{"formula": "BaPbTi2O6", "sg": "Cm, No. 8", "xc": "DFT (r2SCAN)", "volumetric mass density [g/cm^3]": 6.971, "average distance from each atom to its closest neighbor [Å]": 2.033, "a-axis length [Å]": 5.726, "cell length b [Å]": 5.662, "cell length c [Å]": 7.879, "interaxial angle β in the conventional cell [°]": 90.00}
{"formula": "SbGaAs2", "sg": "P3m1, No. 156", "xc": "PBE+D3(BJ)", "volumetric mass density [g/cm^3]": 5.097, "average distance from each atom to its closest neighbor [Å]": 2.538, "a-axis length [Å]": 3.967, "cell length c [Å]": 8.159, "mean first-shell distance at the As site [Å]": 2.573}